HSE06 hybrid DFT predicts that O on N's site next to Zr on Al's site in wurtzite AlN (P63mc) (charge 0, spin 1, about Cs symmetry, nucleus: N with 4 Al at 1.91 to 1.93 Å and 1 Zr at 2.69 Å, 2.69 Å from the atom with the most spin) (remark: the ground state is unsure) has an isotropic ¹⁴N hyperfine coupling a of 7.74 MHz, an axial ¹⁴N hyperfine coupling b (A∥ = a + 2b) of -0.87 MHz, a quadrupole coupling eQVzz/h of ¹⁴N of 0.86 MHz, a field-gradient asymmetry η of 0.24, a net spin on the atom (in its Voronoi cell) of 0.088 electrons and a net s spin on the atom (in its PAW sphere) of 0.005 electrons.
HSE06 hybrid DFT gives the F<sub>N</sub>-Mg<sub>Ga</sub> complex in wurtzite gallium nitride (charge 0, spin 1/2, about C1 symmetry, nucleus: N with 4 Ga at 1.94 to 1.96 Å, 1.96 Å from the atom with the most spin) (remark: this charge is never the stable one) an isotropic ¹⁴N hyperfine coupling a of 26.4 MHz, an axial ¹⁴N hyperfine coupling b (A∥ = a + 2b) of 2.86 MHz, a quadrupole coupling eQVzz/h of ¹⁴N of -0.08 MHz, a net spin on the atom (in its Voronoi cell) of 0.064 electrons, a net s spin on the atom (in its PAW sphere) of 0.009 electrons and a net p spin on the atom (in its PAW sphere) of 0.037 electrons.
DD-PBE0 on HSE06 geometries gives N on O's site next to Ta on Hf's site in HfZrO4 (Pc) (polar orthorhombic phase, Hf and Zr in alternate (001) planes, charge +1, spin 1/2, on the O site with 2 Hf and 1 Zr at a mean 2.11 Å, about C1 symmetry, nucleus: N with 1 Ta at 2.00 Å, 1 Hf at 2.25 Å and 1 Zr at 2.28 Å, part of the defect and with the most spin) (remark: this charge is never the stable one) an isotropic ¹⁴N hyperfine coupling a of 19.7 MHz, an axial ¹⁴N hyperfine coupling b (A∥ = a + 2b) of 36.7 MHz, a quadrupole coupling eQVzz/h of ¹⁴N of 5.56 MHz and a net spin on the atom (in its Voronoi cell) of 0.819 electrons.
r2SCAN on HSE06 geometries gives the As<sub>Ge</sub>-N<sub>O</sub> complex in rutile germanium dioxide (P4<sub>2</sub>/mnm, #136) (charge +1, spin 1/2, about Cs symmetry, nucleus: N with 1 As at 1.88 Å and 2 Ge at 1.93 to 1.97 Å, part of the defect and with the most spin) (remark: in a test radical the isotropic part was over 25% off the all-electron value) an isotropic ¹⁴N hyperfine coupling a of 61.2 MHz and an axial ¹⁴N hyperfine coupling b (A∥ = a + 2b) of 41.9 MHz.
PBEsol on HSE06 geometries predicts that the Ir<sub>i</sub> defect in beta-silicon nitride (P6<sub>3</sub>/m, #176) (charge -2, spin 1/2, about C3h symmetry, nucleus: N with 3 Si at 1.73 to 1.75 Å, 5.42 Å from the atom with the most spin, mean of 6 alike) (remark: this charge is never the stable one) has an isotropic ¹⁴N hyperfine coupling a of 1.08 MHz, an axial ¹⁴N hyperfine coupling b (A∥ = a + 2b) of 0.12 MHz, a quadrupole coupling eQVzz/h of ¹⁴N of -2.28 MHz and a net spin on the atom (in its Voronoi cell) of 0.003 electrons.
DD-PBE0 on HSE06 geometries gives Al on B's site in h-BN (P63/mmc) (at the measured lattice, charge -1, spin 1/2, about Cs symmetry, nucleus: N with 3 B at 1.44 to 1.50 Å, 1.5 Å from the atom with the most spin) (remark: this charge is never the stable one) an isotropic ¹⁴N hyperfine coupling a of 25.9 MHz, an axial ¹⁴N hyperfine coupling b (A∥ = a + 2b) of 4.03 MHz, a quadrupole coupling eQVzz/h of ¹⁴N of 0.77 MHz and a net spin on the atom (in its Voronoi cell) of 0.083 electrons.
HSE06 hybrid DFT gives the Al<sub>Si</sub>-Al<sub>Si</sub> complex in sinoite (disilicon dinitride oxide) (charge +1, spin 3/2, about C1 symmetry, nucleus: N with 2 Si at 1.77 to 1.78 Å and 1 Al at 1.89 Å, 2.91 Å from the atom with the most spin) an isotropic ¹⁴N hyperfine coupling a of 7.69 MHz, an axial ¹⁴N hyperfine coupling b (A∥ = a + 2b) of 11.8 MHz, a quadrupole coupling eQVzz/h of ¹⁴N of 4.52 MHz, a field-gradient asymmetry η of 0.33, a net spin on the atom (in its Voronoi cell) of 0.751 electrons and a net s spin on the atom (in its PAW sphere) of 0.018 electrons.
DD-PBE0 on HSE06 geometries predicts that the Ga<sub>Mg</sub>-N<sub>O</sub> complex in periclase (magnesium oxide) (charge +1, spin 1/2, about C2v symmetry, nucleus: N with 1 Ga at 1.99 Å and 5 Mg at 2.17 to 2.22 Å, part of the defect and with the most spin) has an isotropic ¹⁴N hyperfine coupling a of 15.8 MHz, an axial ¹⁴N hyperfine coupling b (A∥ = a + 2b) of 36.8 MHz, a quadrupole coupling eQVzz/h of ¹⁴N of 6.30 MHz and a net spin on the atom (in its Voronoi cell) of 0.806 electrons.
DD-PBE0 on HSE06 geometries gives F on O's site next to N on O's site in HfO2 (Pca21) (charge -1, spin 1/2, on the O site with 3 Hf at a mean 2.10 Å and the O site with 4 Hf at a mean 2.18 Å, about C1 symmetry, nucleus: N with 4 Hf at 2.09 to 2.20 Å, part of the defect, 4.64 Å from the atom with the most spin) (remark: this charge is never the stable one; the electron may be partly the host's own) an isotropic ¹⁴N hyperfine coupling a of -0.02 MHz, an axial ¹⁴N hyperfine coupling b (A∥ = a + 2b) of 0.03 MHz, a quadrupole coupling eQVzz/h of ¹⁴N of 0.67 MHz and a net spin on the atom (in its Voronoi cell) of 0.000 electrons.
PBEsol on HSE06 geometries predicts that N on O's site next to N on O's site in θ-Al2O3 (C2/m) (charge +1, spin 1/2, on the O site with 3 Al at a mean 1.79 Å and the O site with 3 Al at a mean 1.79 Å, about C2h symmetry, nucleus: N with 1 N at 1.39 Å and 3 Al at 1.99 to 2.04 Å, part of the defect and with the most spin, mean of 2 alike) (remark: this charge is never the stable one) has an isotropic ¹⁴N hyperfine coupling a of 5.54 MHz, an axial ¹⁴N hyperfine coupling b (A∥ = a + 2b) of 18.9 MHz, a quadrupole coupling eQVzz/h of ¹⁴N of -4.25 MHz and a net spin on the atom (in its Voronoi cell) of 0.360 electrons.
r2SCAN on HSE06 geometries predicts that the N<sub>O</sub>-Va<sub>La</sub> complex in A-lanthanum oxide (charge -3, spin 1/2, on the O site with 6 La at a mean 2.73 Å, about C1 symmetry, nucleus: N with 5 La at 2.42 to 2.77 Å, part of the defect and with the most spin) (remark: in a test radical the isotropic part was over 25% off the all-electron value) has an isotropic ¹⁴N hyperfine coupling a of 40.1 MHz and an axial ¹⁴N hyperfine coupling b (A∥ = a + 2b) of 37.2 MHz.